DFT results

According to PBEsol, Pd4Be7Si (P-3m1) has a logarithmic mean energy of the phonons that couple of 15.6 meV, a London penetration depth without defects of 55 nm, a coherence length without defects of 425 nm, a spread of the superconducting gap over the Fermi surface of 64 % and a product of λ and the phonons' mean square energy of 590 meV².
At the r2SCAN level, Li2BC11 (Pmm2) (spin-orbit: if heavy) shows a logarithmic mean energy of the phonons that couple of 91.5 meV and a product of λ and the phonons' mean square energy in r2SCAN, with any correction for spin-orbit coupling of 4602 meV².
At the r2SCAN level, Cr2BeSiB2 (Amm2) shows a logarithmic mean energy of the phonons that couple of 42.1 meV and a product of λ and the phonons' mean square energy in r2SCAN of 410 meV².
At the r2SCAN level, tetragonal Sc₂Hf₄C₇ (I4/mmm) shows a logarithmic mean energy of the phonons that couple of 39.6 meV, a London penetration depth without defects in r2SCAN of 78 nm, a coherence length without defects in r2SCAN of 1137 nm and a product of λ and the phonons' mean square energy in r2SCAN of 1076 meV².
According to PBEsol, monoclinic Y₂PaRu₂ (C2/c) has a logarithmic mean energy of the phonons that couple of 10.3 meV, a London penetration depth without defects of 160 nm, a coherence length without defects of 5 nm, a spread of the superconducting gap over the Fermi surface of 32 % and a product of λ and the phonons' mean square energy of 237 meV².
According to r2SCAN, tetragonal Ti₄N₅ (I4/m) (spin-orbit: if heavy) has a logarithmic mean energy of the phonons that couple of 20.9 meV, a London penetration depth without defects in r2SCAN, with any correction for spin-orbit coupling of 79 nm, a coherence length without defects in r2SCAN, with any correction for spin-orbit coupling of 22 nm, a spread of the superconducting gap over the Fermi surface in r2SCAN, with any correction for spin-orbit coupling of 116 % and a product of λ and the phonons' mean square energy in r2SCAN, with any correction for spin-orbit coupling of 1194 meV².
According to r2SCAN, tetragonal Cu₅AgBe₄ (P4mm) (spin-orbit: if heavy) has a logarithmic mean energy of the phonons that couple of 24.6 meV and a product of λ and the phonons' mean square energy in r2SCAN, with any correction for spin-orbit coupling of 374 meV².
At the r2SCAN level, rhombohedral YNiBe₂ (R-3m) (spin-orbit: if heavy) shows a logarithmic mean energy of the phonons that couple of 19.3 meV, a London penetration depth without defects in r2SCAN, with any correction for spin-orbit coupling of 70 nm, a coherence length without defects in r2SCAN, with any correction for spin-orbit coupling of 249 nm, a spread of the superconducting gap over the Fermi surface in r2SCAN, with any correction for spin-orbit coupling of 23 % and a product of λ and the phonons' mean square energy in r2SCAN, with any correction for spin-orbit coupling of 403 meV².
According to r2SCAN, monoclinic TiV₂C₃ (C2/m) (spin-orbit: if heavy) has a logarithmic mean energy of the phonons that couple of 32.8 meV, a London penetration depth without defects in r2SCAN, with any correction for spin-orbit coupling of 57 nm, a coherence length without defects in r2SCAN, with any correction for spin-orbit coupling of 34 nm, a spread of the superconducting gap over the Fermi surface in r2SCAN, with any correction for spin-orbit coupling of 55 % and a product of λ and the phonons' mean square energy in r2SCAN, with any correction for spin-orbit coupling of 1362 meV².
According to r2SCAN, orthorhombic Y₂NiBe₂Si (Pmm2) (spin-orbit: if heavy) has a logarithmic mean energy of the phonons that couple of 21.4 meV, a London penetration depth without defects in r2SCAN, with any correction for spin-orbit coupling of 60 nm, a coherence length without defects in r2SCAN, with any correction for spin-orbit coupling of 492 nm and a product of λ and the phonons' mean square energy in r2SCAN, with any correction for spin-orbit coupling of 396 meV².
According to r2SCAN, orthorhombic Ni₂Cu₂H₃ (Cmmm) (spin-orbit: if heavy) has a logarithmic mean energy of the phonons that couple of 42.7 meV, a London penetration depth without defects in r2SCAN, with any correction for spin-orbit coupling of 44 nm, a coherence length without defects in r2SCAN, with any correction for spin-orbit coupling of 1322 nm, a spread of the superconducting gap over the Fermi surface in r2SCAN, with any correction for spin-orbit coupling of 133 % and a product of λ and the phonons' mean square energy in r2SCAN, with any correction for spin-orbit coupling of 1509 meV².
According to PBEsol, rhombohedral CaNbN₂ (R-3m) has a logarithmic mean energy of the phonons that couple of 22.3 meV, a London penetration depth without defects of 58 nm, a coherence length without defects of 16 nm, a spread of the superconducting gap over the Fermi surface of 21 % and a product of λ and the phonons' mean square energy of 1347 meV².